First-principles data

According to DFT (LDA), an AuRbSe(100) slab [Cmcm, no. 63] (6.8 Å film) has an IP of 4.43 eV.

According to HISS, the (11-20) surface of IrCo2NiGa4 [R-3m] (10.3 Å film) (remark: doubtful: it includes the strain energy of another functional's geometry) has a surface energy of 1.30 J/m^2.

At the hybrid DFT (HSE06) level, an Al2IrSc(001) slab [Cmcm, no. 63] (7.0 Å film) shows a workfunction of 4.01 eV.

According to DFT (r2SCAN), CaNbPd6 [P4/mmm] has an a-axis lattice constant of 4.003 Å and a unit-cell edge length c of 8.047 Å.

According to PET-OMat-S (machine-learned potential), an Al3RhMg2(10-10) slab [P6_3/mmc, no. 194] (9.1 Å film) has a surface energy of 0.86 J/m^2.

At the DFT (PBEsol) level, the (101) surface of CaPd4Sn2 [I4/mcm] (14.5 Å film) shows a workfunction of 4.17 eV.

According to hybrid DFT (HSE06), an Ag4RhSc5(101) slab [P4/mmm, no. 123] (6.5 Å film) (remark: doubtful: it includes the strain energy of another functional's geometry) has a surface energy of 1.35 J/m^2.

At the hybrid DFT (HSE06) level, a film, in (10-11) orientation, of In2Ti3 (about 8 Å thick ({411} on the underlying cubic axes)) shows a theoretical Eg of 0.00 eV.

According to hybrid DFT (HSE06), the (001) surface of Ag4Cu3 [C2/m] (15.1 Å film) (remark: doubtful: it includes the strain energy of another functional's geometry) has a surface energy of 0.90 J/m^2.

At the DFT (LDA) level, substitutional Zn on the Al site (Zn_Al) in AlCu2BS4 [I-4, no. 82] (1 in 4) (remark: doubtful) shows a total spin magnetic moment of the cell of 0.348 Bohr magnetons and a maximum spin magnetic moment on a single atom of 0.027 Bohr magnetons.

According to hybrid DFT (HSE06), the (100) surface of TiTa2W2Mo4 [C2/m] (19.2 Å film) has a theoretical Eg of 0.00 eV.

At the PBEsol+DMFT level, a Sn6Au2Mn(001) slab [Immm, no. 71] (7.1 Å film) shows a largest screened d-shell local moment in the paramagnetic phase of 2.696 Bohr magnetons and a max. instantaneous d moment of 3.010 Bohr magnetons.

At the hybrid DFT (HSE06) level, a neutral La-on-Cu antisite (9-fold site) in La3Cu4Zn7 [C2/m] (28-atom cell) shows a D(E) averaged from about 0.4 eV below to about 0.4 eV above EF of 0.474 states/eV per atom.

According to hybrid DFT (HSE06), In3Pt2Ca3 [P-62m, no. 189] (remark: doubtful: it includes the strain energy of another functional's geometry) has an E_f of -0.71 eV per atom.

According to DFT (r2SCAN), a neutral vacant Mg site (Va_Mg) (4-fold site) in Al4Zn4Mg5 [P-1, no. 2] (26-atom cell, from the pure elements) has a ΔEf of 1.04 eV.

At the HISS level, VNb2C2 [C2/m, no. 12] shows a D(E) averaged from about 0.2 eV below to about 0.2 eV above EF of 0.266 states/eV per atom.

According to OFR2, MnS2 [R-3m, no. 166] has a total magnetic moment per atom of 1.00 Bohr magnetons per atom.

According to DFT (PBEsol), a freestanding sheet of TiZrHf3Se10 has an a-axis lattice constant of 7.349 Å, a b lattice parameter of 15.99 Å and a vertical height h between the lowest and highest atoms of 3.226 Å.

At the PET-OMat-S (machine-learned potential) level, Ag3Au3Cu [Imm2] shows an E_f of -0.04 eV per atom.

According to DFT (r2SCAN), substitutional Br on the Cl site (Br_Cl) (site 1 of 2) in GaCuCl2I2 [P1, no. 1] (1 in 12) has a ΔE_sub of 0.29 eV.

At the vdW-DF3-opt2 level, a neutral Cu interstitial (Cu_i) in TlLa2NaTe4 [P2/m, no. 10] (32-atom cell, from the pure elements) (remark: doubtful: it includes the strain energy of another functional's geometry) shows a ΔEf of 1.23 eV.

According to DFT (r2SCAN), Al3In4P2As5 [P1, no. 1] has an a-axis lattice constant of 4.134 Å, a b lattice parameter of 7.169 Å and a unit-cell edge length c of 12.44 Å.

At the DFT (r2SCAN) level, substitutional Sc on the Sr site (Sc_Sr) in tetragonal HfSrO3 [I4/mcm, no. 140] (1 in 6) (remark: doubtful: the cell's symmetry or starting geometry may have kept it from a lower structure) shows an average distance from the dopant site to its 8 nearest neighbors of 2.620 Å.

According to DFT (r2SCAN), substitutional Ba on the K site (Ba_K) (site 2 of 3) in Cu2NaK3P2 [Pm, no. 6] (1 in 12) has a ΔE_sub of -0.10 eV.